Relaxed structures from a DFT study of B on Ga's site at the Sb core of the 90° Shockley partial in GaSb (F-43m)

They can include metastable forms and reference structures, such as a clean host or a free molecule. Learned potentials proposed many of the starting structures, and made any amorphous part.

The defect in the dipole's cell (BGa287Sb288), relaxed in r2SCAN:
576
Lattice="21.2393 -21.3152 0.0118 23.7565 21.3152 -0.032 0 0 17.3492" pbc="T T T"
Sb 22.122 -18.207 0.012
Ga 24.597 -17.309 0.011
Sb 24.492 -14.652 0.007
Sb 16.979 -14.637 0.009
Ga 19.491 -13.747 0.011
Ga 26.958 -13.719 0.003
Sb 11.884 -11.099 0.02
Sb 19.454 -11.084 0.008
Sb 26.924 -11.078 -0.001
Ga 21.966 -10.203 0.003
Sb 29.428 -7.565 -0.004
Sb 22.017 -7.543 -0.003
Ga 9.304 -6.622 0.018
Ga 16.99 -6.642 0.001
Sb 31.965 -4.06 0.019
Sb 9.213 -3.957 0.019
Sb 17.106 -3.98 -0.004
Sb 24.616 -3.996 0
Ga 4.147 -3.104 0.017
Ga 19.658 -3.105 0.002
Ga 27.123 -3.1 -0.003
Sb 20.009 -0.457 0.003
Ga 1.229 0.449 0.034
Sb 22.85 3.105 -0.001
Sb 38.352 3.061 0.002
Sb 15.513 3.242 0.001
Ga 25.375 4.009 -0.003
Ga 40.849 4.018 -0.013
Ga 17.992 4.059 0.002
Sb 33.1 6.591 0.019
Sb 18.061 6.692 0.006
Sb 25.496 6.666 -0.001
Ga 28.021 7.54 0.001
Ga 35.629 7.519 -0.008
Ga 20.545 7.567 -0.002
Sb 20.568 10.213 0.002
Sb 28.061 10.205 -0.001
Ga 15.594 11.054 0.018
Ga 23.055 11.108 -0.007
Ga 30.579 11.094 0.012
Sb 15.521 13.687 0.028
Sb 23.015 13.763 -0.009
Sb 30.554 13.764 -0.004
Ga 25.509 14.654 -0.011
Sb 25.407 17.312 -0.019
Ga 20.4 18.181 -0.018
Sb 3.771 -0.448 0.098
Ga 8.6 0.43 0.078
Ga 33.075 3.893 0.06
Ga 34.464 -3.269 0.186
Ga 14.948 0.682 0.343
Sb 34.981 -0.691 0.69
Ga 12.658 0.666 1.339
Sb 37.619 -0.657 1.916
Sb 13.231 -3.858 2.004
Sb 11.876 3.158 2.022
Sb 30.626 -11.099 2.144
Sb 33.099 -7.654 2.126
Ga 13.18 -6.548 2.096
Ga 15.86 -3.039 2.145
Sb 31.105 -0.508 2.119
Ga 26.279 0.457 2.093
Ga 42.51 0.471 2.137
Ga 7.03 4.053 2.121
Ga 14.278 4.172 2.126
Ga 9.415 7.59 2.096
Sb 21.648 17.287 2.149
Ga 24.118 18.191 2.147
Sb 18.389 -18.193 2.177
Ga 20.88 -17.294 2.181
Sb 20.756 -14.641 2.176
Sb 28.189 -14.624 2.153
Ga 15.662 -13.794 2.179
Ga 23.249 -13.756 2.173
Sb 15.658 -11.105 2.171
Sb 23.206 -11.1 2.17
Ga 33.121 -10.276 2.154
Ga 10.625 -10.165 2.193
Ga 18.184 -10.205 2.179
Ga 25.696 -10.205 2.171
Sb 25.723 -7.553 2.17
Sb 10.639 -7.466 2.18
Sb 18.228 -7.531 2.183
Ga 20.762 -6.658 2.17
Ga 28.215 -6.675 2.165
Sb 5.454 -3.971 2.195
Sb 20.87 -3.994 2.183
Sb 28.304 -4.02 2.166
Ga 37.999 -3.271 2.166
Ga 30.798 -3.163 2.191
Ga 23.396 -3.096 2.167
Ga 7.963 -3.022 2.231
Sb 16.411 -0.421 2.248
Sb 23.729 -0.446 2.15
Ga 5.083 0.455 2.25
Ga 18.904 0.451 2.205
Sb 4.595 3.099 2.169
Sb 19.144 3.107 2.175
Sb 26.636 3.102 2.151
Ga 29.211 3.95 2.153
Ga 36.937 3.858 2.165
Ga 21.64 4.003 2.171
Sb 29.298 6.628 2.158
Sb 36.888 6.568 2.155
Sb 21.757 6.659 2.169
Sb 14.335 6.787 2.154
Ga 31.842 7.496 2.202
Ga 16.836 7.569 2.171
Ga 24.256 7.561 2.168
Sb 16.84 10.201 2.183
Sb 24.297 10.22 2.167
Sb 31.87 10.194 2.177
Ga 19.317 11.092 2.167
Ga 26.805 11.11 2.166
Sb 19.256 13.737 2.155
Sb 26.78 13.774 2.163
Ga 21.738 14.634 2.153
Ga 29.29 14.679 2.168
Sb 23.771 20.85 2.157
Ga 35.573 -6.821 2.267
Sb 34.29 3.004 2.288
Sb 35.558 -4.19 2.374
Sb 7.674 -0.358 2.415
Ga 33.549 0.439 2.608
Sb 12.668 -0.376 3.871
Ga 12.081 -2.973 4.226
Sb 41.226 -0.465 4.243
Ga 29.874 0.44 4.241
Ga 38.652 0.451 4.199
Ga 10.671 4.109 4.221
Sb 10.653 6.738 4.25
Sb 22.129 -18.205 4.349
Sb 16.975 -14.651 4.342
Sb 24.483 -14.657 4.343
Ga 19.487 -13.76 4.343
Ga 26.96 -13.769 4.337
Sb 19.453 -11.099 4.342
Sb 26.908 -11.124 4.336
Ga 29.389 -10.256 4.32
Ga 14.401 -10.157 4.33
Ga 21.962 -10.216 4.34
Sb 21.998 -7.556 4.34
Sb 29.385 -7.625 4.331
Sb 14.423 -7.463 4.303
Ga 31.883 -6.853 4.334
Ga 24.499 -6.658 4.337
Sb 31.883 -4.238 4.334
Sb 24.612 -4.002 4.333
Ga 27.115 -3.109 4.33
Sb 27.384 -0.455 4.304
Ga 1.247 0.456 4.327
Sb 15.424 3.126 4.277
Sb 22.867 3.104 4.334
Sb 38.321 3.095 4.319
Sb 8.205 3.227 4.324
Ga 17.915 3.993 4.335
Ga 25.395 4.003 4.324
Ga 40.845 4.004 4.306
Sb 18.023 6.648 4.341
Sb 25.514 6.667 4.327
Ga 20.513 7.537 4.334
Ga 28.042 7.547 4.327
Ga 35.632 7.507 4.335
Ga 13.121 7.613 4.335
Sb 13.109 10.236 4.341
Sb 20.545 10.19 4.333
Sb 28.089 10.224 4.327
Ga 23.033 11.093 4.334
Ga 30.611 11.138 4.336
Sb 22.985 13.749 4.329
Sb 30.62 13.828 4.327
Ga 18.036 14.596 4.347
Ga 25.483 14.637 4.325
Sb 25.382 17.293 4.318
Ga 20.405 18.199 4.313
Ga 24.605 -17.306 4.351
Sb 11.887 -11.107 4.354
Ga 16.974 -6.605 4.354
Ga 9.389 -6.501 4.357
Sb 39.212 -4.072 4.361
Sb 17.052 -3.932 4.364
Sb 9.413 -3.79 4.359
Ga 4.111 -3.12 4.351
Ga 19.627 -3.085 4.35
Sb 3.755 -0.461 4.351
Sb 19.992 -0.438 4.424
Ga 15.149 0.448 4.392
Ga 22.542 0.453 4.36
Sb 30.438 3.055 4.357
Sb 33.095 6.589 4.405
Ga 15.611 11.035 4.366
Sb 15.585 13.66 4.406
Ga 34.292 -3.292 4.54
Ga 33.059 3.893 4.464
Ga 8.789 0.66 4.69
Sb 33.803 -0.7 5.064
Ga 11.071 0.652 5.694
Sb 31.154 -0.679 6.262
Sb 37.666 -0.504 6.432
Ga 42.492 0.455 6.419
Sb 11.817 3.144 6.37
Ga 9.426 7.575 6.44
Sb 18.363 -18.205 6.513
Ga 20.861 -17.308 6.516
Sb 20.743 -14.651 6.517
Sb 28.188 -14.614 6.521
Ga 23.24 -13.768 6.515
Ga 15.71 -13.741 6.511
Sb 15.682 -11.07 6.495
Sb 23.195 -11.111 6.513
Sb 30.63 -11.104 6.488
Ga 10.625 -10.17 6.522
Ga 18.205 -10.194 6.51
Ga 25.685 -10.221 6.503
Ga 33.113 -10.242 6.527
Sb 25.706 -7.572 6.509
Sb 10.637 -7.473 6.522
Sb 18.247 -7.531 6.508
Ga 20.777 -6.657 6.516
Ga 28.197 -6.712 6.501
Ga 13.175 -6.553 6.492
Sb 28.254 -4.07 6.505
Sb 5.428 -4.006 6.508
Sb 20.885 -3.999 6.505
Sb 13.219 -3.86 6.482
Ga 30.743 -3.278 6.481
Ga 37.959 -3.169 6.509
Ga 7.923 -3.051 6.506
Ga 23.412 -3.102 6.507
Sb 23.755 -0.454 6.518
Ga 26.263 0.474 6.497
Sb 4.596 3.112 6.509
Sb 19.12 3.096 6.505
Sb 26.617 3.117 6.505
Ga 14.295 4.029 6.468
Ga 21.631 3.989 6.497
Ga 29.173 3.986 6.505
Ga 37.043 3.988 6.526
Ga 7.042 4.066 6.52
Sb 14.313 6.685 6.498
Sb 21.751 6.651 6.499
Sb 29.284 6.654 6.509
Sb 36.955 6.657 6.502
Ga 16.806 7.534 6.514
Ga 24.255 7.545 6.495
Ga 31.819 7.537 6.542
Sb 16.827 10.175 6.539
Sb 24.294 10.205 6.496
Sb 31.861 10.22 6.515
Ga 19.311 11.063 6.506
Ga 26.803 11.09 6.495
Sb 19.264 13.708 6.514
Sb 26.768 13.753 6.489
Ga 21.737 14.64 6.502
Ga 29.276 14.649 6.489
Sb 21.65 17.3 6.488
Ga 24.124 18.203 6.487
Sb 23.799 20.866 6.463
Sb 33.094 -7.619 6.571
Ga 35.581 -6.807 6.585
Sb 35.565 -4.175 6.648
Ga 15.812 -2.999 6.554
Sb 7.335 -0.435 6.613
Ga 4.854 0.45 6.557
Ga 18.674 0.455 6.581
Sb 34.523 3.059 6.635
Sb 16.07 -0.338 6.736
Ga 35.238 0.487 6.942
Sb 11.071 -0.411 8.203
Sb 14.451 -7.515 8.64
Ga 11.712 -3.004 8.552
Sb 27.554 -0.462 8.6
Sb 41.385 -0.468 8.626
Ga 30.15 0.411 8.565
Ga 38.903 0.436 8.552
Sb 30.478 3.061 8.648
Ga 10.687 4.091 8.558
Sb 10.646 6.719 8.608
Sb 22.122 -18.207 8.687
Ga 24.598 -17.309 8.685
Sb 24.492 -14.652 8.683
Sb 16.98 -14.635 8.685
Ga 19.492 -13.746 8.689
Ga 26.958 -13.718 8.677
Sb 11.884 -11.098 8.695
Sb 19.455 -11.083 8.687
Sb 26.924 -11.077 8.676
Ga 14.409 -10.193 8.668
Ga 21.967 -10.202 8.685
Ga 29.414 -10.208 8.657
Sb 29.43 -7.564 8.672
Sb 22.018 -7.542 8.694
Ga 24.537 -6.657 8.701
Ga 9.304 -6.622 8.691
Ga 16.99 -6.642 8.676
Sb 31.967 -4.062 8.692
Sb 39.2 -4.1 8.656
Sb 9.213 -3.958 8.693
Sb 17.106 -3.98 8.669
Sb 24.62 -3.995 8.683
Ga 4.147 -3.104 8.691
Ga 19.658 -3.105 8.676
Ga 27.128 -3.099 8.673
Sb 20.009 -0.457 8.675
Ga 1.229 0.449 8.708
Ga 22.522 0.458 8.658
Sb 8.269 3.11 8.659
Sb 22.85 3.105 8.671
Sb 38.354 3.063 8.68
Sb 15.513 3.242 8.672
Ga 33.074 3.897 8.748
Ga 25.375 4.009 8.671
Ga 40.851 4.02 8.665
Ga 17.992 4.059 8.675
Sb 33.099 6.594 8.699
Sb 18.061 6.692 8.679
Sb 25.496 6.666 8.672
Ga 28.021 7.54 8.677
Ga 35.629 7.52 8.669
Ga 13.115 7.602 8.668
Ga 20.545 7.566 8.671
Sb 13.094 10.241 8.697
Sb 20.568 10.213 8.675
Sb 28.061 10.205 8.672
Ga 15.593 11.055 8.708
Ga 23.055 11.108 8.666
Ga 30.579 11.094 8.686
Sb 23.015 13.763 8.662
Sb 30.553 13.764 8.668
Ga 18.006 14.574 8.68
Ga 25.509 14.654 8.661
Sb 25.407 17.312 8.655
Ga 20.398 18.181 8.659
Ga 31.918 -6.709 8.778
Sb 3.771 -0.448 8.774
Ga 8.599 0.431 8.753
Sb 15.52 13.688 8.777
Ga 34.464 -3.267 8.862
Ga 14.947 0.681 9.014
Sb 34.984 -0.689 9.364
Ga 12.658 0.664 10.013
Sb 37.622 -0.654 10.591
Sb 13.229 -3.859 10.678
Sb 11.877 3.155 10.696
Sb 28.192 -14.618 10.828
Ga 23.256 -13.75 10.85
Sb 15.656 -11.106 10.846
Sb 23.217 -11.094 10.849
Sb 30.627 -11.101 10.82
Ga 13.177 -6.549 10.769
Sb 28.308 -4.023 10.843
Ga 38.003 -3.267 10.845
Ga 23.394 -3.093 10.844
Ga 15.859 -3.041 10.817
Sb 31.115 -0.567 10.817
Sb 23.725 -0.443 10.826
Ga 26.275 0.458 10.768
Ga 42.514 0.473 10.813
Sb 4.597 3.102 10.843
Sb 19.144 3.105 10.847
Sb 26.633 3.103 10.827
Ga 36.934 3.854 10.842
Ga 21.641 4.002 10.843
Ga 29.207 3.954 10.837
Ga 7.031 4.057 10.797
Ga 14.284 4.154 10.806
Sb 29.296 6.632 10.837
Sb 36.886 6.565 10.83
Sb 21.759 6.658 10.84
Sb 14.348 6.765 10.841
Ga 9.418 7.588 10.771
Ga 16.843 7.565 10.849
Ga 24.257 7.561 10.84
Sb 24.3 10.22 10.839
Ga 19.325 11.087 10.845
Ga 26.806 11.112 10.838
Sb 19.281 13.733 10.842
Sb 26.783 13.775 10.834
Ga 21.756 14.635 10.833
Ga 29.293 14.68 10.841
Sb 21.652 17.288 10.824
Ga 24.121 18.195 10.822
Sb 23.776 20.855 10.835
Sb 18.394 -18.19 10.853
Ga 20.885 -17.289 10.857
Sb 20.762 -14.637 10.853
Ga 15.661 -13.796 10.854
Ga 10.624 -10.165 10.868
Ga 18.182 -10.205 10.856
Ga 25.707 -10.196 10.852
Ga 33.093 -10.21 10.888
Sb 10.636 -7.467 10.854
Sb 18.221 -7.531 10.862
Sb 25.781 -7.548 10.873
Ga 20.753 -6.656 10.854
Ga 28.294 -6.676 10.881
Sb 5.455 -3.97 10.869
Sb 20.868 -3.993 10.859
Ga 30.823 -3.247 10.906
Ga 7.963 -3.022 10.905
Sb 16.411 -0.425 10.917
Ga 18.903 0.45 10.877
Ga 5.084 0.457 10.925
Ga 31.84 7.499 10.879
Sb 16.849 10.196 10.863
Sb 31.868 10.196 10.852
Ga 35.506 -6.814 10.998
Sb 34.287 2.99 10.97
Sb 32.973 -7.564 11.087
Sb 35.561 -4.187 11.051
Sb 7.675 -0.358 11.089
Ga 33.548 0.418 11.29
Sb 12.669 -0.378 12.545
Ga 12.081 -2.974 12.901
Sb 41.229 -0.463 12.918
Ga 29.872 0.424 12.909
Ga 38.654 0.45 12.873
Ga 10.672 4.106 12.896
Sb 10.655 6.734 12.924
Sb 22.141 -18.192 13.024
Ga 24.618 -17.287 13.025
Sb 16.976 -14.651 13.017
Sb 24.506 -14.632 13.018
Ga 19.488 -13.759 13.018
Ga 26.987 -13.728 13.011
Sb 11.884 -11.11 13.029
Sb 19.454 -11.097 13.017
Sb 26.959 -11.07 13.011
Ga 14.397 -10.159 13.004
Ga 21.964 -10.213 13.015
Ga 29.452 -10.184 12.996
Sb 22.005 -7.555 13.014
Sb 14.415 -7.464 12.978
Sb 29.663 -7.531 13.008
B 31.878 -6.799 13.015
Ga 24.51 -6.658 13.011
Ga 16.964 -6.605 13.028
Ga 9.388 -6.5 13.032
Sb 31.89 -4.477 13.023
Sb 39.219 -4.072 13.035
Sb 24.611 -4.002 13.007
Sb 17.048 -3.932 13.038
Sb 9.413 -3.79 13.034
Ga 4.114 -3.118 13.025
Ga 19.623 -3.083 13.024
Ga 27.115 -3.111 13.004
Sb 3.758 -0.458 13.026
Sb 27.379 -0.458 12.977
Ga 1.253 0.466 13.002
Ga 22.537 0.456 13.034
Sb 30.436 3.042 13.032
Sb 15.432 3.108 12.951
Sb 22.864 3.106 13.008
Sb 38.324 3.094 12.993
Sb 8.205 3.227 12.998
Ga 17.919 3.987 13.009
Ga 25.391 4.005 12.999
Ga 40.847 4.005 12.981
Sb 18.032 6.64 13.015
Sb 25.512 6.669 13.002
Ga 20.52 7.533 13.008
Ga 35.629 7.503 13.01
Ga 13.126 7.599 13.01
Ga 28.038 7.555 13.001
Sb 13.116 10.221 13.015
Sb 20.555 10.185 13.008
Sb 28.087 10.23 13.002
Ga 15.614 11.035 13.04
Ga 23.041 11.092 13.008
Ga 30.61 11.14 13.011
Sb 23.003 13.748 13.004
Sb 30.619 13.83 13.002
Ga 18.05 14.596 13.021
Ga 25.496 14.639 13
Sb 25.385 17.295 12.992
Ga 20.411 18.201 12.988
Sb 19.988 -0.436 13.098
Ga 15.152 0.435 13.066
Ga 33.054 3.888 13.138
Sb 33.092 6.585 13.079
Sb 15.599 13.661 13.08
Ga 34.259 -3.369 13.218
Ga 8.789 0.66 13.364
Sb 33.782 -0.764 13.728
Ga 11.071 0.65 14.369
Sb 31.137 -0.743 14.909
Sb 32.972 -7.537 14.968
Sb 11.818 3.141 15.045
Ga 33.088 -10.183 15.145
Ga 28.273 -6.716 15.134
Ga 30.755 -3.356 15.129
Sb 37.663 -0.508 15.103
Ga 42.494 0.456 15.094
Ga 14.301 4.011 15.139
Ga 9.429 7.57 15.114
Sb 23.802 20.87 15.136
Sb 18.366 -18.203 15.186
Ga 20.864 -17.305 15.19
Sb 20.748 -14.648 15.19
Sb 28.19 -14.61 15.195
Ga 23.246 -13.763 15.187
Ga 15.705 -13.746 15.184
Sb 15.678 -11.074 15.169
Sb 23.204 -11.106 15.184
Sb 30.633 -11.109 15.161
Ga 10.624 -10.17 15.197
Ga 18.201 -10.195 15.183
Ga 25.695 -10.215 15.172
Sb 25.761 -7.569 15.155
Sb 10.635 -7.473 15.198
Sb 18.239 -7.532 15.178
Ga 35.511 -6.804 15.203
Ga 20.767 -6.656 15.18
Ga 13.172 -6.553 15.168
Sb 28.249 -4.077 15.18
Sb 5.429 -4.005 15.184
Sb 20.881 -3.998 15.177
Sb 13.218 -3.861 15.157
Ga 37.967 -3.169 15.181
Ga 7.924 -3.051 15.182
Ga 23.408 -3.099 15.177
Ga 15.811 -3.001 15.231
Sb 23.75 -0.451 15.19
Ga 4.856 0.452 15.232
Ga 26.257 0.475 15.168
Sb 4.598 3.115 15.184
Sb 19.121 3.095 15.183
Sb 26.614 3.118 15.178
Ga 21.632 3.989 15.174
Ga 29.168 3.992 15.169
Ga 37.035 3.976 15.198
Ga 7.043 4.069 15.194
Sb 21.753 6.65 15.177
Sb 36.95 6.648 15.176
Sb 14.325 6.662 15.159
Sb 29.281 6.658 15.179
Ga 16.813 7.528 15.184
Ga 24.256 7.545 15.172
Ga 31.818 7.538 15.215
Sb 16.837 10.169 15.206
Sb 24.297 10.205 15.174
Sb 31.86 10.22 15.189
Ga 19.319 11.058 15.177
Ga 26.804 11.092 15.172
Sb 19.289 13.704 15.175
Sb 26.771 13.755 15.167
Ga 21.755 14.642 15.172
Ga 29.278 14.65 15.166
Sb 21.655 17.301 15.162
Ga 24.128 18.207 15.161
Sb 35.574 -4.179 15.325
Sb 7.335 -0.435 15.288
Ga 18.674 0.454 15.258
Sb 34.517 3.033 15.299
Sb 16.07 -0.341 15.414
Ga 35.222 0.45 15.599
Sb 11.072 -0.411 16.878
Ga 11.712 -3.004 17.228
Ga 30.142 0.412 17.2
Ga 38.898 0.434 17.225
Ga 10.686 4.09 17.232
Ga 14.409 -10.194 17.342
Ga 29.415 -10.209 17.327
Sb 14.45 -7.515 17.314
Ga 24.535 -6.658 17.331
Ga 31.916 -6.707 17.282
Sb 39.203 -4.101 17.327
Sb 27.549 -0.462 17.269
Sb 41.382 -0.468 17.298
Ga 22.522 0.458 17.334
Sb 8.269 3.11 17.332
Sb 30.476 3.062 17.3
Sb 10.646 6.717 17.281
Ga 13.116 7.6 17.303
Sb 13.097 10.238 17.296
Ga 18.006 14.573 17.314
